Calculated properties

* monoclinic KO₂RbTl₂ in Cm, monoclinic: DFT-HSE06 theoretical minimum direct energy gap 2.508 eV, m_h* (harmonic average over directions) 1.539 mₑ, polycrystalline shear modulus in the Voigt-Reuss-Hill approximation 11.87 GPa, Hill-averaged Young's modulus 29.87 GPa, Poisson's ratio ν_H in the Hill approximation 0.258, v_L (polycrystal) 2.421 km/s
* rhombohedral K₄Sb₂Zn in R3̄m, rhombohedral: DFT-PBEsol bulk modulus 14 GPa
* GaAl5SbAs5 in P3m1: SevenNet-l3i5 (machine-learned potential) elastic stiffness c44 24.74 GPa, Poisson's ratio ν_H in the Hill approximation 0.294, empirical-model Hv 4.274 GPa, v_L (polycrystal) 4.976 km/s, transverse acoustic velocity v_T in polycrystalline form 2.686 km/s, elastic Debye temperature θ_D 306.4 K
* MgCd2HgS4 in Pm, +1.2% uniaxial strain along [001]: DFT-r2SCAN mean atomic volume 25 Å³/atom
* SrO2 in Cmcm: DFT-r2SCAN lattice parameter along the a axis 5.150 angstrom, cell length b 8.273 angstrom, cell parameter along the c axis 4.893 angstrom, ρ 3.811 g/cm³, average nearest-neighbor distance 1.831 angstrom, smallest first-neighbour distance of oxygen 1.496 angstrom; vs experimental value: SrO2 (I4/mmm): density 4.78 g/cm³
* YScZnAg in P4mm: DFT-PBEsol mean atomic volume 20 Å³/atom
* Si3C in C2/m, +0.75% biaxial strain in the (001) plane: Tersoff (force field) mean atomic volume 15 Å³/atom
* trigonal Mg₂O₃Zn in P3m1, trigonal, at 3 GPa: DFT-PBEsol minimum optical phonon frequency ω_min at the Γ point (imaginary modes negative) 70.38 cm⁻¹, lattice thermal conductivity (κ_xx + κ_yy + κ_zz)/3 at 300 K 31.90 W m⁻¹ K⁻¹, in-plane (⊥ c) lattice thermal conductivity at 300 K 39.80 W m⁻¹ K⁻¹, lattice thermal conductivity in the c direction at 300 K 16.09 W m⁻¹ K⁻¹, average κ_L at 300 K (isotopically pure) 34.40 W m⁻¹ K⁻¹